Simulation summary

face-centered cubic Pt | GGA-PBEsol | lattice parameter a: 3.913 Å | density: 21.63 g cm⁻³ | ⟨d_NN⟩: 2.767 Å | average bond length from Pt to its 12 closest atoms: 2.767 Å [lab value: a = 3.92 Å (cubic), density 21.45 g/cm³ (native platinum)]